According to r²SCAN, VIrGe [F-43m] has a bulk modulus of 206 GPa.

At the MACE-MPA-0 (machine-learned potential) level, Zr2InN [R3m] shows a bulk modulus of 144 GPa.

At the r²SCAN level, TiRu$_{2}$Si [Fm-3m] shows a bulk modulus of 267 GPa.

At the SevenNet-l3i5 (machine-learned potential) level, La$_{2}$Sc$_{3}$P$_{4}$As [Imm2] shows a bulk modulus of 81 GPa.

According to GGA-PBEsol, IrPdGe [P-62m] has a bulk modulus of 219 GPa.

At the SevenNet-0 (machine-learned potential) level, TiMoSi2 [Pmn21] shows a bulk modulus of 173 GPa.

At the MACE-MPA-0 (machine-learned potential) level, In3Al2P2Bi3 [R3m] shows a bulk modulus of 45 GPa.

At the MACE-MPA-0 (machine-learned potential) level, SrCa2MgO4 [Cmmm] shows a bulk modulus of 101 GPa.

According to PET-OMat-S (machine-learned potential), GaAl3As2PSb [Cm] has a bulk modulus of 63 GPa.

According to vdW-DF2, RbLi2As [R-3m] has a bulk modulus of 19 GPa.

At the GGA-PBEsol level, Cu2GeS3 [Cmc21] shows a bulk modulus of 86 GPa.

According to GGA-PBEsol, TaW$_{2}$MoN$_{4}$ [Pmm2] has a bulk modulus of 384 GPa.

At the PET-OMAD-S (machine-learned potential) level, SrLaAgSSe$_{2}$ [Cmcm] shows a bulk modulus of 44 GPa.

According to MACE-MPA-0 (machine-learned potential), YWO$_{4}$ [Cmmm] has a bulk modulus of 169 GPa.

At the PET-OMat-S (machine-learned potential) level, HfMgAl$_{2}$ [P4/mmm] shows a bulk modulus of 89 GPa.

According to GGA-PBEsol, AuAsO$_{4}$ [C2/c] (remark: doubtful: it relaxed to a cell whose proportions differ from the given one's by over 8%) has a bulk modulus of 26 GPa.

According to Stillinger-Weber (force field), Cd$_{3}$Hg$_{2}$SSe$_{4}$ [R3m] has a bulk modulus of 54 GPa.

At the MACE-MPA-0 (machine-learned potential) level, Ti$_{2}$V$_{2}$Ru [R-3m] shows a bulk modulus of 146 GPa.

At the MACE-MPA-0 (machine-learned potential) level, Hf$_{3}$TaPt$_{8}$ [Immm] shows a bulk modulus of 188 GPa.

At the rVV10 level, WPt$_{2}$Se$_{4}$Te$_{2}$ [C2/m] shows a bulk modulus of 48 GPa.

According to PET-MAD-S 1.6 (machine-learned potential), Sr$_{5}$Se$_{2}$S$_{2}$Te [Cm] has a bulk modulus of 45 GPa.

At the GGA-PBEsol level, MgPt$_{6}$Pd [Fm-3m] shows a bulk modulus of 242 GPa.

According to GGA-PBEsol, GaAl$_{6}$As$_{5}$P$_{2}$ [R3m] has a bulk modulus of 76 GPa.

At the r²SCAN level, AlGa3O6 [Cm] shows a bulk modulus of 187 GPa.